Simulation summary

cubic BAs (space group F-43m) by DD-RSH-CAM with spin-orbit coupling => computed excess of the least direct gap over the band gap by DD-RSH-CAM 2.20 eV
KSmTe₂ (space group No. 166) by DD-RSH-CAM (remark: 4f levels left out) => computed excess of the least direct gap over the band gap by DD-RSH-CAM 0.92 eV
Ba₃Ag₂Te₄ (space group No. 8) by DD-RSH-CAM with spin-orbit coupling => computed excess of the least direct gap over the band gap by DD-RSH-CAM 0.15 eV
ordered In₀.₅Al₀.₅Sb (space group No. 115) by DD-RSH-CAM with spin-orbit coupling => computed excess of the least direct gap over the band gap by DD-RSH-CAM 0.00 eV
SrLa₄Ti₄O₁₅ (space group No. 158) by DD-RSH-CAM with spin-orbit coupling => computed excess of the least direct gap over the band gap by DD-RSH-CAM 0.03 eV
KCuSe (space group P63/mmc) by DD-RSH-CAM with spin-orbit coupling => computed excess of the least direct gap over the band gap by DD-RSH-CAM 0.00 eV
CaGa₂I₄ (space group No. 65) by DD-RSH-CAM with spin-orbit coupling => computed excess of the least direct gap over the band gap by DD-RSH-CAM 0.05 eV
beta-GaSe (space group P63/mmc) by DD-RSH-CAM with spin-orbit coupling => computed excess of the least direct gap over the band gap by DD-RSH-CAM 0.09 eV